First-principles data

Crystal  Symmetry  Functional  Volume [Å³/atom]
AgIn2Sn  P4mm  DFT (r2SCAN)  24